DFT results

At the DFT (r2SCAN) level, VCoPt2 (P4/mmm) shows a site moments (V) of 1.85 μB, a site moments (Co) of -1.81 μB and a site moments (Pt) of -0.15 μB.
According to r2SCAN+rVV10 shifted to the HSE06 gap, PbBi2Te2Se2 (R-3m) has a refractive index at long wavelengths of 4.36, an electronic permittivity of 19.1, a refractive index at 589 nm of 6.34, a birefringence at long wavelengths of 0.178, a birefringence at 589 nm of 1.072 and an onset of direct absorption at 1 per μm of 1.19 eV.
According to DFT (r2SCAN), TaGe (Immm) has a field gradient Vzz (Ta) of -12.3 ×10²¹ V/m², a field gradient's asymmetry (Ta) of 0.65, a quadrupole coupling size (Ta) of 940 MHz, a highest NQR line (Ta) of 192 MHz, a field gradient Vzz (Ge) of 8.36 ×10²¹ V/m² and a field gradient's asymmetry (Ge) of 0.96.
At the r2SCAN+rVV10 level, InSnF3 (Cm) shows a mean Bader charge (In) of 0.90 e, a mean Bader charge (Sn) of 1.51 e and a mean Bader charge (F) of -0.80 e.
According to r2SCAN+rVV10, Li2ZnI3Br (Pmn2_1) has a quadrupole coupling size (Zn) of 1.11 MHz, a highest NQR line (Zn) of 0.299 MHz, a field gradient Vzz (Br) of 20.2 ×10²¹ V/m², a field gradient's asymmetry (Br) of 0.48, a quadrupole coupling size (Br) of 150 MHz and a highest NQR line (Br) of 78.1 MHz.
According to DFT (r2SCAN), ScPt3Al2 (P6_3/mmc) has an absorption of a small sphere in water (400 to 700 nm) of 16 μm²/μm³ and an absorption of a small sphere in water (700 to 1350 nm) of 6.4 μm²/μm³.
At the r2SCAN+rVV10 level, Ba2Cd2Sb3 (C2/m) shows a gap slope with pressure of 22.6 meV/GPa, a computed gap slope with log volume of -0.88 eV, a computed least direct gap slope with log volume of -0.62 eV and a hydrostatic bulk modulus of 38.8 GPa.
According to DFT (r2SCAN), FeAuAl2 (P4/mmm) has a sizes of spin moments (with spin-orbit coupling, Fe) of 1.48 μB.
According to r2SCAN+rVV10, TbHoCl6 (C2) has an energy of formation of -2.68 eV/atom.
At the hybrid DFT (HSE06) level, RaSi6N8 (Imm2) shows a computed band gap of 4.57 eV.
At the DFT (r2SCAN) level, Co2Ni7Pt2 (C2/m) shows an electrons per atom (filled shells, Co 3d) of 7.7, a band centre from the Fermi level (filled shells, Co 3d) of -2.93 eV, an electrons per atom (filled shells, Ni 3d) of 8.8, a band centre from the Fermi level (filled shells, Ni 3d) of -2.24 eV, an electrons per atom (filled shells, Pt 5d) of 9.0 and a band centre from the Fermi level (filled shells, Pt 5d) of -3.97 eV.
According to DFT (r2SCAN), YSc2GeC (P4/mmm) has a nearest neighbours (Sc–C) of 2.23 Å, a nearest neighbours (Y–C) of 2.39 Å and a nearest neighbours (Y–Ge) of 3.16 Å.
At the r2SCAN+U level, Ba2FeIrO6 (P-3m1) (remark: metallic, and in good metals electrons carry most of the heat) shows a bulk over shear modulus of 2.03, a longitudinal sound speed of 5.57 km/s, a transverse sound speed of 3.04 km/s, a mean sound speed of 3.39 km/s, a Debye temperature of 424 K and a minimum lattice thermal conductivity of 1.1 W/(m K).
According to r2SCAN+rVV10, NaPb2GaI6 (R3) has an electrons per atom (filled shells, Pb 6s) of 2.0, a band centre from the valence band top (filled shells, Pb 6s) of -7.59 eV, an electrons per atom (filled shells, Pb 6p) of 1.6, an electrons per atom (filled shells, Ga 4s) of 2.0, a band centre from the valence band top (filled shells, Ga 4s) of -3.39 eV and an electrons per atom (filled shells, Ga 4p) of 1.1.
At the hybrid DFT (HSE06) level, vanadium(IV) telluride (R-3m) shows a computed least direct gap of 0.92 eV.
At the r2SCAN shifted to the HSE06 gap level, BaPr2PtO5 (P4/mbm) (remark: 4f levels left out) shows an onset of direct absorption at 1 per μm of 3.92 eV, a computed onset above band gap of 0.22 eV, an onset of direct absorption at 10 per μm of 4.19 eV, a direct absorption at 589 nm of 0.00 per μm and an efficiency of an ideal solar cell 0.5 μm thick by direct absorption of 0.1 %.
At the DFT (r2SCAN) level, Sr2PaVS6 (P2_1/c) shows an energy above hull of 3 meV/atom, a cohesive energy of 5.16 eV/atom, a density of 4.56 g/cm³ and a formation energy with spin-orbit coupling of -1.928 eV/atom.
At the DFT (r2SCAN) level, NiInPaS3 (Cmcm) shows a volume of 22.7 Å³/atom.
At the r2SCAN+rVV10 level, KNa2LiBr4 (Cmcm) shows an energy of formation of -1.81 eV/atom.
According to r2SCAN+rVV10, CaZrBi2 (R-3m) has a colour CIELAB (L*) of 65, a colour CIELAB (a*) of -1, a colour CIELAB (b*) of -8 and a colour CIELAB (C*) of 8.
According to DFT (r2SCAN), Hf3Cu2Au (P4mm) has a hydrostatic bulk modulus of 139 GPa.
At the DFT (r2SCAN) level, AgZnAlF6 (P-31c) shows a hole mass (in the ab plane) of 8.1 m_e and a hole mass (along c) of 4.6 m_e.
At the r2SCAN+rVV10 level, C20H28AuS6 (P-1) shows a states at Fermi level with spin-orbit coupling of 0.06 per eV per atom.
According to r2SCAN+rVV10, CdSb2S3Br2 (C2/m) has an electron mass (along b) of 0.16 m_e, an electron mass (normal to the bc plane) of 1.2 m_e and an electron mass (along c) of 4.0 m_e.